Calculated properties

Q: What does PET-OMAD-S (machine-learned potential) give for CdPb4Se4Te (space group I4/m)?
A: The volume is 28.1 Å³/atom.

Q: What does r²SCAN give for CoGa2Ru (space group C2/m)?
A: The volume is 12.6 Å³/atom.

Q: What does GGA-PBEsol give for MoNb3W4 (space group P4/mmm)?
A: The volume is 16.2 Å³/atom.

Q: What does GGA-PBEsol give for BaCu2Mg2 (space group I4/mmm)?
A: The volume is 22.7 Å³/atom.

Task: estimate the GGA-PBEsol result for AsLiSn (space group P63mc).
Answer: volume 21.7 Å³/atom

Q: What does HSE give for CSnY2 (space group R-3m)?
A: The volume is 22.4 Å³/atom.

Task: estimate the HSEsol result for Ag2YZn2 (space group I4/mmm) (+1.2% equibiaxial strain in (110)).
Answer: volume 19.2 Å³/atom

Task: estimate the r²SCAN+SOC result for C2GeMgMo4 (space group P-6m2).
Answer: volume 13.8 Å³/atom